- cubic Ru₅Pt₃Al₈ (Pm3̄m, no. 221): PET-OMat-S (machine-learned potential) shear modulus (Hill average) 115.9 GPa, Young's modulus (Hill average) 290.5 GPa, elastic constant C11 358.3 GPa, elastic constant C12 115.6 GPa, elastic constant C44 112.4 GPa, highest zone-centre vibration of the computed cell 405.7 cm⁻¹
- orthorhombic ZrNiSi (Pnma, no. 62), neutral nickel interstitial, cell size N_atoms = 24: HSE06 (remark: doubtful: the average over energy may be far from the value at the Fermi level itself, and can even change the other way) density of states within about 0.4 eV of the Fermi level 0.302 states/eV per atom
- orthorhombic CaO₄Cl₂ (Ccce, no. 68): HISS calculated band gap 5.50 eV
- kesterite-type CZTS, tin-site lutetium, 1 out of 4: PBEsol substitution energy -2.71 eV
- trigonal Ta₅VC₃ (P3m1, no. 156): HISS density of states within about 0.4 eV of the Fermi level 0.243 states/eV per atom
- Ga5Al3P6As2 (Cm), C substituting for P (site 4 of 6), 1 in 12: PBEsol substitution energy 2.80 eV
- orthorhombic HRhS₂ (Pmn2₁, no. 31): r2SCAN+D3(BJ) energy of formation -0.49 eV/atom
- orthorhombic Ga₇P₃As₄ (Imm2, no. 44), gallium-site tin (site 4 of 7), 1 out of 14: PET-OMat-S (machine-learned potential) substitution energy 1.17 eV
- SrMg₂Ag, (001) surface slab, thickness ≈ 13 Å, Cd substituted for the outermost Mg: PBEsol+D3(BJ) work function 3.62 eV
- monoclinic YGaO₃ (C2/c, no. 15), oxygen-site sulfur (site 1 of 3), 1 out of 24: PBEsol calculated widest gap near the Fermi level 2.918 eV, calculated gap between filled and empty levels 2.918 eV
- Zr₂TaSnSe₈, neutral tin antisite on the selenium site (site 7 of 8) in a sheet, 36-atom cell, chemical potentials of the pure elements: HSE06 (remark: doubtful: it includes the strain energy of another functional's geometry) defect formation energy 0.85 eV
- trigonal MoN (molybdenum mononitride) (P3m1, no. 156), molybdenum-site indium, 1 out of 18: r2SCAN-L (remark: doubtful: it includes the strain energy of another functional's geometry) substitution energy 2.28 eV
- TaNi2Al3 (P4/mmm), (110) surface, 6.1 Å film: HSE06 calculated band gap 0.00 eV
- hexagonal Zr₃Ir₂RhAl₃ (P6̄2m, no. 189): r2SCAN+SOC calculated band gap 0.00 eV
- TiNbGaC (P-6m2), Ta substituting for Nb, 1 in 8: r²SCAN substitution energy -0.01 eV
- ZrSeTe, Bi substituting for Se in a sheet, 1 in 12: MS-PBEl (remark: doubtful) work function 5.08 eV